Computed values

HSE06 hybrid DFT predicts that an O vacancy with 2 neighboring O replaced by 2 N, near the a-Al2O3/a-InGaZnO4 interface (a-InGaZnO4 side of interface 1, d = 0.2 Å) (remark: one site in one model; a metastable level; this method missed its lab check) has a +1/0 trap level above the valence band edge of amorphous InGaZnO4 of 1.83 eV. HSE06 hybrid DFT gives near-interfacial V_O defect with one N atom added, a-SiO2 on a-InGaZnO4, model #2 (a-InGaZnO4 side of interface 2, d = 1.3 Å) (remark: one site in one model; the glass itself may hold the carrier; includes a wider rearrangement of the stack; this method missed its lab check) a +2/-1 trap level above the valence band edge of amorphous InGaZnO4 of 2.12 eV.